[r2SCAN on r2SCAN+rVV10 geometries] clean Pd(111) surface, Mg atom (in C5H5Mg; bonded to 5 C, and to 3 Pd of the surface) of reacted MgCp2 (split into C5H5Mg (on Pd) and C5H5 (on Pd)), at a coverage of 0.95/nm² (remark: other products may be lower): initial-state Bader charge of Mg (no core hole) = 1.57 e, Bader charge of Mg with the core hole (hole charge included) = 1.57 e, increase in the adsorbate's Bader electron population with the core hole (an overestimate of the charge transfer) = 0.94
[DFT (r2SCAN)] orthorhombic Hf0.5Zr0.5O2 sandwiched between two TiN(111) electrodes with 5.6 extra O/nm², added Mg atom (bonded to 5 O at 2.01 to 2.20 Å; 3.0 Å into the orthorhombic Hf0.5Zr0.5O2 from the electrode's outer plane that the polarization points towards) at Mg on Hf's site (3.0 Å into the orthorhombic Hf0.5Zr0.5O2 from the electrode's outer plane that the polarization points towards) in a stack (remark: one small model of the interface; the oxide has a head-to-head domain wall): ground-state atoms-in-molecules (AIM) charge on Mg = 1.77 e, core-hole-induced increase in on-site electron occupation for bands within about 1 eV of EF = 0.08
[r2SCAN on r2SCAN+rVV10 geometries] (101)-oriented α-cristobalite SiO2 with a single-silanol surface concentration of 4.9 × 10¹⁴ cm⁻², Mg atom (in C5H5MgO3; bonded to C, and to 4 O of the surface) of the adsorbed product of the step O-Mg(C5H5)* + O3 → O-Mg(C5H5O3)* (earlier: MgCp2 binds at O-H and loses Cp as CpH), at a coverage of 0.61/nm² (remark: the product may have lower forms): initial-state Bader charge of Mg (no core hole) = 1.66 e, Bader charge of Mg with the core hole (hole charge included) = 2.11 e, increase in the adsorbate's Bader electron population with the core hole (an overestimate of the charge transfer) = 0.21
[r2SCAN+rVV10] single Mg atom on free-standing ML 1H-WSe2 with a pair of nearest-neighbour vacant Se columns, where the adatom comes to rest: Bader effective charge of Mg, positive for electron loss = 1.54 e, m_Hirshfeld(Mg) = 0.00 Bohr magnetons, net magnetic moment (spin) = 0.0 Bohr magnetons, shortest Mg-Se distance = 2.65 Å, shortest Mg-W distance = 2.73 Å
[DFT (r2SCAN)] Ti2CN (I4_1/amd), Mg_i migration, ordered alloy: Q_Bader(Mg), lowest-energy state = 1.58 e, magnetic moment of the magnesium atom in the minimum-energy configuration = 0 Bohr magnetons, ground-state relaxation volume = 19.7 Å^3, d_min(Mg-N) in the lowest-energy configuration = 1.90 Å, d_min(Mg-C) in the lowest-energy configuration = 1.99 Å, d_min(Mg-Ti) in the lowest-energy configuration = 2.20 Å
[DFT (r2SCAN)] W2C (P-31m), Mg_i migration: Q_Bader(Mg), lowest-energy state = 1.56 e, magnetic moment of the magnesium atom in the minimum-energy configuration = 0 Bohr magnetons, ground-state relaxation volume = 12.7 Å^3, d_min(Mg-C) in the lowest-energy configuration = 2.25 Å, d_min(Mg-W) in the lowest-energy configuration = 2.39 Å
[r2SCAN on r2SCAN+rVV10 geometries] clean (100)-oriented MgO surface, surface Mg atom (bonded to 5 O; 2.2 Å below the adsorbate-free surface's top heavy atom) beside intact adsorbed SiHCl3, at a coverage of 0.71/nm² (remark: a bond of the surface opens): initial-state Bader charge of Mg (no core hole) = 1.66 e, Bader charge of Mg with the core hole (hole charge included) = 2.26 e
[DFT (r2SCAN)] HfZrO4 (Pc), C on O's site next to Mg on Hf's site, polar orthorhombic phase, Hf and Zr in alternate (001) planes, charge -2, on the O site with 2 Hf at 2.04 to 2.14 Å and 1 Zr at 2.17 Å, atom: Mg with 6 O at 1.98 to 2.40 Å and 1 C at 2.21 Å, part of the defect: ground-state partial charge on magnesium from Bader analysis = 1.69 e
[DFT (r2SCAN)] MoC (P-6m2), Mg_i migration: QB(Mg, TS) from Bader charge analysis = 1.49 e, m_Mg at the TS = 0 Bohr magnetons, relaxation volume at the saddle point = 15.1 Å^3, shortest Mg-C interatomic distance at the saddle point = 2.01 Å, shortest Mg-Mo interatomic distance at the saddle point = 2.25 Å